compound; case; method; remark; result
step in which adsorbed N₂H₄ and adsorbed O react to give adsorbed NH₂NH and adsorbed OH on Mo(321); -; optB88-vdW//rev-vdW-DF2; not checked against measurements; reaction energy (each species adsorbed separately) -0.37 eV
a-GeS₂; reaction Ge-S + HF → Ge-F + H-S of one molecule with one Ge-S bond, one scissile bond of 2.25 Å selected for a low-lying transition state, with 4 S around the target Ge and 2 Ge around the leaving S, whose other bond is at 104° to it; r2SCAN on r2SCAN+rVV10 geometries; "the same calculation in r2SCAN+rVV10 missed its lab check on reaction energies; a learned potential made the glass; other bonds change too; includes a lasting rearrangement of the glass"; reaction energy (from the free gas and the empty glass, negative if favourable) -0.44 eV
amorphous SiO₂ with a methylated surface, used as a model of SiOCH, having 2.8 Si-CH₃ and 1.4 OH per square nanometer; "reaction O-H* + Ru(chd)(CO)3 → O-Ru(CO)3(chd·H)* (Ru(chd)(CO)3 = tricarbonyl(1,3-cyclohexadiene)ruthenium) at a full inhibitor layer of acetic acid (bound by AcOH + OH* → C2H3O2* + H2O; 0.7 per nm²), simulation cell cross-section 1.45 nm²"; HSE06-D3(BJ)//r2SCAN+rVV10; "not checked against measurements; one patch of a glass that a learned potential made; the slab may have a lower form"; reaction energy (from the separated reactants to the adsorbed products) 1.96 eV
N(CH₃)₃ loss from AlH(N(CH₃)₃)* to give AlH* + N(CH₃)₃* on copper (111); -; rev-vdW-DF2; this method puts whole depositions too far uphill; reaction energy (each species adsorbed separately) 0.27 eV
otherwise H-terminated 4H-SiC(0001) with bilayer steps; "reaction C2H5* → H* + C2H4(g) (β-hydride elimination; the group's β H atom goes to the C atom that bore the alkyl) at two neighbouring atoms of a step's edge (C-C2H5 and C-H), periodic surface cell, 2.62 nm²"; RPBE//r2SCAN+rVV10; not checked against measurements; "reaction energy (to the separated products) -0.20 eV; reaction energy (to the adsorbed products, before desorption) -0.11 eV; desorption energy of the gaseous product -0.09 eV"
amorphous Al₂O₃ with no terminating surface groups; reaction MoOCl4 → MoOCl3* + Cl*, simulation cell cross-section 1.11 nm²; optB88-vdW//r2SCAN+rVV10; "not checked against measurements; one patch of a glass that a learned potential made"; reaction energy (from the separated reactants to the adsorbed products, with the surface annealed) -3.00 eV
conversion of adsorbed Al(CH₃)₃ and adsorbed RuCl₄ into adsorbed Al(CH₃)₃Cl and adsorbed RuCl₃ on Al-terminated RuAl(100); -; rev-vdW-DF2; "this method puts whole depositions too far uphill; an adsorbate has partly split; a bond is so stretched that an adsorbate may be little more than its pieces"; reaction energy (each species adsorbed separately) -0.15 eV
Ti(CH₃)₂* dissociation to Ti(CH₃)* + CH₃* on Al₃Ti(110)-Al; -; rev-vdW-DF2; this method puts whole depositions too far uphill; reaction energy (each species adsorbed separately) 0.67 eV